DFT results

HSE06 ΔSCF on r2SCAN+rVV10 geometries gives a C atom (in C5H12CuSi; bonded to 2 H, C and Cu) of the adsorbed product of the step O-H* + Cu(hfac)(vtms) → O-Cu(vtms)* + Hhfac (vtms = vinyltrimethylsilane) on OH-terminated m-HfO₂(-111) (terminal OH: 2.3 nm⁻², bridging OH: 2.3 nm⁻²) (coverage 0.76 × 10¹⁴ cm⁻²) (remark: its lab check passed, but had no case like this; the product may have lower forms) a BE(C 1s) relative to E_vac of the surface prior to adsorption (single-line experimental calibration) of 289.98 eV.

r2SCAN ΔSCF on r2SCAN+rVV10 geometries gives a C atom (bonded to 3 H and C; one of 4 alike) of intact adsorbed Zr(NEtMe)4 on clean m-ZrO₂(-111) (coverage 0.75 × 10¹⁴ cm⁻²) (remark: its lab check passed, but had no case like this) a BE(C 1s) relative to E_vac of the surface prior to adsorption (single-line experimental calibration) of 289.73 eV.

HSE06 ΔSCF on r2SCAN+rVV10 geometries gives a surface C atom (bonded to 3 H, and to N of the adsorbate; 2.1 Å above the adsorbate-free surface's top heavy atom) beside reacted SiMe3(NMe2) (split into C3H9Si (on O) and C3H9N (with CH3 from the slab, with no bond to the surface)) on α-cristobalite SiO2(101) with 4.9 OCH3 per nm² (coverage 0.61 per nm²) (remark: its lab check passed, but had no case like this; other products may be lower) a BE(C 1s) relative to E_vac of the surface prior to adsorption (single-line experimental calibration) of 290.36 eV.

PBEsol ΔSCF on r2SCAN+rVV10 geometries predicts that a C atom (bonded to H and 2 C; one of 3 alike) of intact adsorbed pyridine on pristine (1-102) facet of α-phase Al₂O₃ (coverage 0.82 × 10¹⁴ cm⁻²) has a BE(C 1s) relative to E_vac of the surface prior to adsorption (single-line experimental calibration) of 291.18 eV.